formula & case & theory & remark & initial-state O 1s binding-energy shift (relative to its element's mean in the defect-free film) [eV] & initial-state O 1s binding-energy shift (relative to the same atom without the defect) [eV] \\
\hline
amorphous In-Ga-Zn-O (In:Ga:Zn = 3:1:1) & O atom (bonded to 3 In and 1 Ga; 3.17 Å from the defect) at an O vacancy holding two H (charge 0; as two H on metals; the missing O was bonded to 4 In; nearest metals In at 2.1 Å, In at 2.2 Å, In at 2.4 Å, In at 2.6 Å and In at 3.8 Å) & r2SCAN meta-GGA & not checked against measurements; a learned potential made the glass; the structure isn't a minimum in HSE06; with the core hole its sign may differ & 0.56 & 0.01 \\
amorphous In-Ga-Zn oxide (In:Ga:Zn = 3:2:1) & O atom (bonded to 3 Ga; 3.52 Å from the defect) at an O vacancy holding two H (charge +2; as one H on metal and a hydroxyl; the missing O was bonded to 1 In, 1 Ga and 1 Zn; nearest metals Zn at 1.9 Å, Ga at 1.9 Å, In at 2.3 Å, Ga at 3.3 Å and In at 3.7 Å) & r2SCAN meta-GGA & not checked against measurements; a learned potential made the glass; without the cell's charged background, about 0.2 eV higher per unit of positive charge; with the core hole its sign may differ & 0.72 & 0.04 \\
amorphous In-Ga-Zn-O (In:Ga:Zn = 5:1:3) & O atom (bonded to 2 In and 2 Zn; 2.82 Å from the defect) at an O vacancy holding one H (charge -1; as H on metal; the missing O was bonded to 2 In and 2 Zn; nearest metals Zn at 1.7 Å, Zn at 2.0 Å, In at 2.3 Å, In at 2.4 Å and Ga at 3.5 Å) & r2SCAN meta-GGA & not checked against measurements; a learned potential made the glass; it may ionize in a larger cell; metals trap two of the electrons, and in HSE06 such forms are almost never as stable as charge +1; without the cell's charged background, about 0.2 eV higher per unit of positive charge; with the core hole its sign may differ & 0.04 & 0.13 \\
amorphous indium-gallium oxide (1:2 In:Ga) & O atom (bonded to 2 In and 2 Ga; 3.25 Å from the defect) at interstitial H (charge -1; as a hydroxyl; nearest metals In at 2.5 Å, In at 2.5 Å, In at 2.5 Å, Ga at 2.9 Å and Ga at 3.1 Å) & r2SCAN meta-GGA & not checked against measurements; a learned potential made the glass; metals trap two of the electrons, and in HSE06 such forms are almost never as stable as charge +1; includes a lasting rearrangement of the glass; without the cell's charged background, about 0.2 eV higher per unit of positive charge; with the core hole its sign may differ & 0.72 & 0.25 \\
amorphous indium-zinc oxide (1:5 In:Zn) & O atom (bonded to 4 Zn; 3.55 Å from the defect) at an O vacancy with one H 2.7 Å away (charge -1; as H on metal; the missing O was bonded to 4 Zn; the metals nearest to the vacant site are Zn at 1.6 Å, Zn at 1.7 Å, Zn at 1.7 Å, Zn at 2.8 Å and Zn at 3.1 Å) & r2SCAN meta-GGA & not checked against measurements; a learned potential made the glass; metals trap two of the electrons, and in HSE06 such forms are almost never as stable as charge +1; without the cell's charged background, about 0.2 eV higher per unit of positive charge; with the core hole its sign may differ & 0.11 & -0.02 \\
amorphous In-Ga-Zn-O (In:Ga:Zn = 10:1:1) & O atom (bonded to 3 In; 3.18 Å from the defect) at an O vacancy (charge +2; the missing O was bonded to 4 In; nearest metals In at 2.2 Å, In at 2.4 Å, In at 2.7 Å, In at 2.8 Å and In at 3.5 Å) & r2SCAN meta-GGA & not checked against measurements; a learned potential made the glass; without the cell's charged background, about 0.2 eV higher per unit of positive charge; with the core hole its sign may differ & 0.20 & 0.49 \\
amorphous indium-gallium oxide (1:1 In:Ga) & O atom (bonded to 1 In and 2 Ga; 2.67 Å from the defect) at an O vacancy (charge 0; the missing O was bonded to 1 In and 2 Ga; nearest metals In at 1.5 Å, Ga at 1.8 Å, Ga at 2.5 Å, Ga at 3.0 Å and Ga at 3.6 Å) & r2SCAN meta-GGA & not checked against measurements; a learned potential made the glass; with the core hole its sign may differ & 0.21 & 0.02 \\
amorphous In-Zn oxide (In:Zn = 2:1) & O atom (bonded to 1 In and 3 Zn; 3.58 Å from the defect) at an O vacancy holding one H (charge +1; as H on metal; the missing O was bonded to 4 In and 1 Zn; nearest metals Zn at 2.1 Å, In at 2.3 Å, In at 2.3 Å, In at 2.5 Å and In at 2.7 Å) & r2SCAN meta-GGA & not checked against measurements; a learned potential made the glass; without the cell's charged background, about 0.2 eV higher per unit of positive charge; with the core hole its sign may differ & -0.01 & 0.09 \\